{"formula": "Br1 Cl3 Cs1 In1 Rb2", "sg": "Pm", "xc": "r2SCAN+rVV10", "remark": "doubtful: the cell and its end members may not have kept one structure", "mixing energy relative to CsRb2InBr4 and CsRb2InCl4 in the P2/m structure [meV atom⁻¹]": 5.074}